Computed values

* Si₃H₈–TiSi₂(131) adsorption system (Strukturbericht C54 substrate, Si/Ti termination, Miller indices in the a < b < c setting): detailed balance with unit sticking on r²SCAN+rVV10//rev-vdW-DF2 (remark: the same calculation in rev-vdW-DF2 missed its lab check on binding energies) log10 k_des(200 °C) in s⁻¹ -6.4, log10 k_des(300 °C) in s⁻¹ -1.8, log10 k_des(400 °C) in s⁻¹ 1.4
* hexagonal dipalladium silicide in P6̄2m, hexagonal, (101̄0) face, outer planes as cut: Pd/Si/Pd/Pd at depths of 0.0/0.4/0.7/1.9 Å: r²SCAN+rVV10//rev-vdW-DF2 (remark: not checked against measurements) surface formation energy 2.26 J/m2